First-principles data

Calculations on (cyclopentadienyl)tris(dimethylamido)hafnium adsorbed on a full inhibitor layer of 1-hexyne (bound by BuCCH → C6H9* + ½ H2; 6.1 per nm²) on bare Cu(111) (1.48 nm² cell) with optB88-vdW//r2SCAN+rVV10 (remark: not checked against measurements) yield a molecular E_ads, negative for exothermic adsorption of -0.66 eV. Calculations on loss of one H atom from adsorbed SiH2I2 to the surface, forming SiHI2* and H*, on Si-terminated MoSi2(112) in the tetragonal phase with harmonic transition-state theory on RPBE//rev-vdW-DF2 yield a log10(k_rev/s⁻¹) at 300 °C, per site at unit coverages of 0.0 and a common logarithm of the reaction probability per molecule striking the surface from the gas at 300 °C of -8.6. Calculations on the reaction O-H* + HfCl4 → O-HfCl3* + HCl on hydroxylated m-HfO2(-111) (2.3 terminal OH/nm², 2.3 bridging OH/nm²) (in-plane cell area 1.31 nm², pressure of the gas 10 Pa) with transition-state theory on r2SCAN+rVV10 (remark: this method missed its lab check on sticking probabilities; the saddle may be that of another motion; with estimated vibrations) yield a common logarithm of the net per-site reaction rate in s⁻¹ at 150 °C, competition from other reactions ignored of 2.7, a common logarithm of the net per-site reaction rate in s⁻¹ at 250 °C, competition from other reactions ignored of 4.1, a common logarithm of the net per-site reaction rate in s⁻¹ at 350 °C, competition from other reactions ignored of 4.1 and a common logarithm of the net per-site reaction rate in s⁻¹ at 450 °C, competition from other reactions ignored of 4.0. With LDA, we obtain for magnesium- and silicon-codoped wurtzite AlN, with 16.7% and 16.7% of cation sites occupied, respectively ((0001) film, -3% epitaxial strain, one Al32Mg8Si8N48 SQS supercell) (remark: the same calculation in r2SCAN+rVV10 missed its lab check) a piezoelectric coupling coefficient kt^2 of 3.1 %. Calculations on the gas-phase reaction Fe(C2H4)(CO)4 → Fe(C2H4)(CO)3 + CO with a collision-limit estimate on ωB97M(2)//PBE0-D3(BJ) (remark: not checked against measurements; far from the other functionals; a ground state's spin is unsure) yield a log₁₀ of the upper-bound high-pressure-limit rate coefficient in s⁻¹ at 200 °C of -8.6, a log₁₀ of the upper-bound high-pressure-limit rate coefficient in s⁻¹ at 300 °C of -3.7 and a log₁₀ of the upper-bound high-pressure-limit rate coefficient in s⁻¹ at 400 °C of -0.2. Calculations on the dissociative (e,2e) ionization of gas-phase Ti(SH)3 to SH⁺ and neutral Ti(SH)2 with B2GP-PLYP-D3(BJ)//ωB97X-D3(BJ) (remark: not checked against measurements) yield a reaction threshold energy from thermochemistry at 0 K of 13.73 eV. With HSE06, we obtain for interstitial F next to interstitial H in monoclinic ZrO2 (P21/c) (charge +1, spin 1/2, about C1 symmetry, nucleus: Zr with 7 O at 2.06 to 2.33 Å and 1 F at 2.25 Å, 2.23 Å from the atom with the most spin) (remark: the isotropic part lacks core polarization) an anisotropic component (A∥ − A_iso)/2 of the ⁹¹Zr hyperfine tensor of -1.33 MHz. Calculations on the gas-phase dissociative electron attachment e⁻ + GeMe(CF3) → GeMe + CF3⁻ with CCSD(T)//ωB97X-D3(BJ) (remark: not checked against measurements) yield a reaction threshold energy from thermochemistry at 0 K of 1.06 eV. With rev-vdW-DF2, we obtain for the reaction Al(EtCp)Cl2* → AlCl2* + (EtCp)* on Al/Ir-terminated IrAl(110) (remark: this method missed its lab check) a forward activation barrier from the adsorbed reactant of 0.64 eV and an ETS relative to the gas-phase reactant of -2.54 eV. Calculations on cyclo[CH2CH2CH2CH2CH]* to cyclo[CH2CH2CH2CHCH]* + H* over Al-terminated θ-CuAl2(001) with rev-vdW-DF2 (remark: not checked against measurements) yield an energy change of the surface reaction, each species adsorbed on its own of 0.13 eV. With RPBE, we obtain for diffusion of the Pt_Al-V_Al complex in cubic aluminium (Al) (Fm-3m) (path: the lowest for long-range travel) (remark: the same calculation in PBEsol missed its lab check) a minimum eigenvalue of ΔPij = Pij(saddle) − ⟨Pij(ground state)⟩, averaged over orientations, P being the elastic dipole tensor (positive for expansion) of 2.7 eV, a middle eigenvalue of ΔP = P_saddle − ⟨P_ground state⟩, with ⟨ ⟩ the average over orientations (positive for lattice expansion) of 4.5 eV and a maximum eigenvalue of the elastic dipole difference P_saddle − ⟨Pgs⟩, with ⟨ ⟩ the average over orientations (positive = expansive) of 5.8 eV. With r2SCAN+rVV10, we obtain for the reaction Mo(cht)(CO)3 → C10H7MoO3* + H* (by C-H scission; Mo(cht)(CO)3 = tricarbonyl(cycloheptatriene)molybdenum) on W (110), bare (1.13 nm² of surface per supercell) a dTS(C–H) of the bond cleaved in the reaction of 1.54 Å, a lower limit on the imaginary-mode wavenumber at the TS of 1040 cm-1 and a zero-point energy correction to the transition-state energy relative to the separated reactants of -0.34 eV. Calculations on B2H6 adsorbed on SiOCH, modeled as methylated amorphous SiO2 with 2.8 Si-CH3 and 1.4 OH per nm² (1.45 nm² of surface per supercell) with optB88-vdW//r2SCAN+rVV10 (remark: not checked against measurements; one patch of a glass that a learned potential made; the slab may have a lower form) yield a molecular E_ads, negative for exothermic adsorption of -0.55 eV. Calculations on the etch step (*Si)(*SiH)SiF2 + HF(g) + H2O(g) → (*SiH)SiF3 + *SiH + H2O(g) (HF breaking the Si-Si back bond, with H2O as the proton's relay; once the site has reacted with 1 HF) on Si(110) with a monolayer of H (one on each outermost Si atom) (simulation box with 1.25 nm² in-plane area) with r2SCAN+rVV10 (remark: this method missed its lab check on barriers) yield an activation energy from the adsorbed state of 0.76 eV, an ETS (relative to separated reactants) of -0.15 eV, a reverse activation energy relative to the adsorbed products of 1.88 eV and an overall barrier height (greatest energy of any state above any preceding one, desorption steps included) of 0.76 eV. With r2SCAN, we obtain for an In atom (bonded to 5 O; 3.99 Å from the defect) at an O vacancy (charge 0; the missing O was bonded to 2 In and 1 Zn; nearest metals Zn at 1.7 Å, In at 1.8 Å, In at 2.3 Å, Ga at 3.2 Å and Ga at 3.2 Å) in amorphous InGaZnO4 cooled from the melt at 270 K/ps (remark: such values missed their lab check, which had only other elements; a learned potential made the glass) a ¹¹⁵In quadrupolar coupling constant C_Q of 202 MHz and a η (EFG) of 0.69. Calculations on a Zn atom (bonded to 4 O; 3.64 Å from the defect) at an O vacancy (charge +2; the missing O was bonded to 4 In; nearest metals In at 2.1 Å, In at 2.5 Å, In at 2.6 Å, In at 2.7 Å and Zn at 3.6 Å) in amorphous In-Ga-Zn-O (In:Ga:Zn = 2:1:1) with LAK on r2SCAN geometries (remark: such values missed their lab check; a learned potential made the glass) yield a ⁶⁷Zn quadrupole coupling constant (C_Q) of 23.0 MHz.